First-principles data

Formula  Symmetry  Case  Theory  Excess of the least direct gap over the band gap in PBE-1/2 on Br 4p and I 5p [eV]
ordered LiI0.5Br0.5  I-42d  shells: Br 4p I 5p  PBE-1/2 on Br 4p and I 5p  0.00